* a-SiO$_2$ with an OH site density of 4.1 sites/nm², bis(ethylcyclopentadienyl)ruthenium adsorbed on a full inhibitor layer of butanoic acid (bound by nPrCOOH + OH* → C4H7O2* + H2O; 3.4 per nm²), 1.45 nm² cell: transition-state theory on HSE06-D3(BJ)//r2SCAN+rVV10 (remark: not checked against measurements; one patch of a glass that a learned potential made; the slab has a lower form; with estimated vibrations) E$_a$(molecular desorption, 250 °C) in the Arrhenius rate law 0.79 eV, common logarithm of k$_{des}$ in s⁻¹ for the molecularly adsorbed species leaving intact at 150 °C 8.9, common logarithm of k$_{des}$ in s⁻¹ for the molecularly adsorbed species leaving intact at 250 °C 10.7, common logarithm of k$_{des}$ in s⁻¹ for the molecularly adsorbed species leaving intact at 350 °C 11.9
* amorphous Si$_3$N$_4$ film surface with NH$_2$ and NH site densities of 4.3 and 4.3 nm⁻², respectively, tricarbonyl(trimethylenemethane)ruthenium adsorbed on a full inhibitor layer of HCOOH (bound by HCOOH + NH2* → CHO2* + NH3; 4.3 per nm²), 1.16 nm² cell: transition-state theory on r2SCAN+rVV10 (remark: not checked against measurements; one patch of a glass that a learned potential made; the slab has a lower form; with estimated vibrations) E$_a$(molecular desorption, 250 °C) in the Arrhenius rate law 0.51 eV, log10 of the frequency factor for molecular desorption in s⁻¹ at 250 °C 17.6, common logarithm of k$_{des}$ in s⁻¹ for the molecularly adsorbed species leaving intact at 150 °C 11.4, common logarithm of k$_{des}$ in s⁻¹ for the molecularly adsorbed species leaving intact at 250 °C 12.6
* bare W(110) slab, HfCl4 adsorbed on a full inhibitor layer of 3-hexyne (bound by hexyne → C6H9* + ½ H2; 3.4 per nm²), 1.48 nm² cell: transition-state theory on r2SCAN+rVV10 (remark: not checked against measurements; with estimated vibrations) E$_a$(molecular desorption, 250 °C) in the Arrhenius rate law 0.37 eV, log10 of the frequency factor for molecular desorption in s⁻¹ at 250 °C 16.5, common logarithm of k$_{des}$ in s⁻¹ for the molecularly adsorbed species leaving intact at 150 °C 12.0, common logarithm of k$_{des}$ in s⁻¹ for the molecularly adsorbed species leaving intact at 250 °C 12.9
* a-HfO$_2$ with an OH site density of 6.7 sites/nm², MoCl5 adsorbed on a full inhibitor layer of acetylacetone (enol) (bound by Hacac + OH* → C5H7O2* + H2O; 3.3 per nm²), less one molecule per cell,, 1.19 nm² cell: transition-state theory on optB88-vdW//r2SCAN+rVV10 (remark: not checked against measurements; one patch of a glass that a learned potential made; with estimated vibrations) E$_a$(molecular desorption, 400 °C) in the Arrhenius rate law 0.83 eV, common logarithm of k$_{des}$ in s⁻¹ for the molecularly adsorbed species leaving intact at 250 °C 8.6, common logarithm of k$_{des}$ in s⁻¹ for the molecularly adsorbed species leaving intact at 400 °C 10.4, common logarithm of k$_{des}$ in s⁻¹ for the molecularly adsorbed species leaving intact at 550 °C 11.5
* bare Mo(110), MoCl5 adsorbed on a full inhibitor layer of methanethiol (bound by MeSH → CH3S* + ½ H2; 7.8 per nm²), less one molecule per cell,, 1.54 nm² cell: transition-state theory on optB88-vdW//r2SCAN+rVV10 (remark: not checked against measurements; each molecule is taken to wait as the bound ion; the adsorbed precursor is ionized, so this holds only at about one per cell; with estimated vibrations) E$_a$(molecular desorption, 400 °C) in the Arrhenius rate law 2.17 eV, common logarithm of k$_{des}$ in s⁻¹ for the molecularly adsorbed species leaving intact at 250 °C -4.1, common logarithm of k$_{des}$ in s⁻¹ for the molecularly adsorbed species leaving intact at 400 °C 0.6, common logarithm of k$_{des}$ in s⁻¹ for the molecularly adsorbed species leaving intact at 550 °C 3.5
* bare Ru(0001), methoxytrimethylsilane adsorbed, 1.01 nm² cell: transition-state theory on r2SCAN+rVV10 E$_a$(molecular desorption, 250 °C) in the Arrhenius rate law 0.99 eV, log10 of the frequency factor for molecular desorption in s⁻¹ at 250 °C 18.0, common logarithm of k$_{des}$ in s⁻¹ for the molecularly adsorbed species leaving intact at 150 °C 6.1, common logarithm of k$_{des}$ in s⁻¹ for the molecularly adsorbed species leaving intact at 250 °C 8.4, common logarithm of k$_{des}$ in s⁻¹ for the molecularly adsorbed species leaving intact at 350 °C 9.9, common logarithm of k$_{des}$ in s⁻¹ for the molecularly adsorbed species leaving intact at 450 °C 11.0
* amorphous Al2O3 with 7.2 OH per nm², trimethylgallium adsorbed on a full inhibitor layer of aniline (bound by aniline + OH* → C6H6N* + H2O; 4.5 per nm²), less one molecule per cell,, 1.11 nm² cell: transition-state theory on ωB97M-V//r2SCAN+rVV10 (remark: not checked against measurements; one patch of a glass that a learned potential made; the slab has a lower form; with estimated vibrations) E$_a$(molecular desorption, 250 °C) in the Arrhenius rate law 0.91 eV, common logarithm of k$_{des}$ in s⁻¹ for the molecularly adsorbed species leaving intact at 150 °C 5.2, common logarithm of k$_{des}$ in s⁻¹ for the molecularly adsorbed species leaving intact at 250 °C 7.3, common logarithm of k$_{des}$ in s⁻¹ for the molecularly adsorbed species leaving intact at 350 °C 8.7
* clean TiN(100), bis(cyclopentadienyl)ruthenium adsorbed on a full inhibitor layer of bis(dimethylamino)dimethylsilane (bound by SiMe2(NMe2)2 → SiC4H12N* + C2H6N*; 1.1 per nm²), less one molecule per cell,, 1.78 nm² cell: transition-state theory on optB88-vdW//r2SCAN+rVV10 (remark: not checked against measurements; with estimated vibrations) E$_a$(molecular desorption, 250 °C) in the Arrhenius rate law 0.77 eV, common logarithm of k$_{des}$ in s⁻¹ for the molecularly adsorbed species leaving intact at 150 °C 7.1, common logarithm of k$_{des}$ in s⁻¹ for the molecularly adsorbed species leaving intact at 250 °C 8.9, common logarithm of k$_{des}$ in s⁻¹ for the molecularly adsorbed species leaving intact at 350 °C 10.0
* bare Cu(111) slab, HfCl4 adsorbed on a full inhibitor layer of 2,2,6,6-tetramethyl-3,5-heptanedione (enol) (bound by Hthd → C11H19O2* + ½ H2; 1.3 per nm²), 1.48 nm² cell: transition-state theory on optB88-vdW//r2SCAN+rVV10 (remark: not checked against measurements; the inhibitors move aside, over an unknown barrier; with estimated vibrations) E$_a$(molecular desorption, 250 °C) in the Arrhenius rate law 0.64 eV, common logarithm of k$_{des}$ in s⁻¹ for the molecularly adsorbed species leaving intact at 150 °C 8.8, common logarithm of k$_{des}$ in s⁻¹ for the molecularly adsorbed species leaving intact at 250 °C 10.3, common logarithm of k$_{des}$ in s⁻¹ for the molecularly adsorbed species leaving intact at 350 °C 11.3